Simulation summary

[HSE06] interstitial-type H defect near the interface of a monoclinic HfO2(001) layer on non-crystalline SiO2, 0.6 Å into the monoclinic HfO2 from interface 2, bonded to 1 O at charge +2, bonded to 1 Hf + 1 Si at charge -1 (remark: one site in one model; its depth differs with its charge; this method missed its lab check): transition level above valence band of monoclinic HfO2 (+1/-1) = 4.19 eV, transition level below conduction band of monoclinic HfO2 (+1/-1) = 1.49 eV, transition level above valence band of amorphous SiO2 (+1/-1) = 4.81 eV, transition level below conduction band of amorphous SiO2 (+1/-1) = 2.67 eV